First-principles data

formula	case	method	remark	result
methylated amorphous SiO₂ as a model for SiOCH, with 2.8 Si–CH₃ nm⁻² and 1.4 OH nm⁻²	dichlorobis(cyclopentadienyl)hafnium adsorbed, 1.45 nm² of surface per supercell	transition-state theory on r2SCAN+rVV10	not checked against measurements; one patch of a glass that a learned potential made; the slab may have a lower form	Arrhenius E_des for intact molecular desorption at 250 °C 0.79 eV; log10 of the prefactor of molecular desorption in s⁻¹ at 250 °C 18.3; log10 of the molecular desorption rate constant in s⁻¹ at 150 °C 8.9; log10 of the molecular desorption rate constant in s⁻¹ at 250 °C 10.7; log10 of the molecular desorption rate constant in s⁻¹ at 350 °C 11.9; log10 of the molecular desorption rate constant in s⁻¹ at 450 °C 12.8
NH₂/NH-terminated amorphous Si₃N₄ (4.3 NH₂/nm², 4.3 NH/nm²)	(cyclopentadienyl)tris(dimethylamido)hafnium adsorbed on a full inhibitor layer of butylamine (bound by BuNH2 → C4H11N*; 1.7 per nm²), 1.16 nm² of surface per supercell	transition-state theory on rev-vdW-DF2//r2SCAN+rVV10	not checked against measurements; one patch of a glass that a learned potential made; the slab has a lower form; with estimated vibrations	Arrhenius E_des for intact molecular desorption at 250 °C 0.83 eV; log10 of the molecular desorption rate constant in s⁻¹ at 150 °C 9.2; log10 of the molecular desorption rate constant in s⁻¹ at 250 °C 11.1; log10 of the molecular desorption rate constant in s⁻¹ at 350 °C 12.4